Computed values

Within PBEsol, CdAlAsS (space group R3m) (on the lattice of CdGaAsS) (remark: without LO-TO splitting) is found to have a highest optical phonon frequency at Γ of 404 cm⁻¹. MnPbO₃ (space group R-3) was studied in r2SCAN (remark: without LO-TO splitting), where its highest optical phonon frequency at Γ equals 693 cm⁻¹.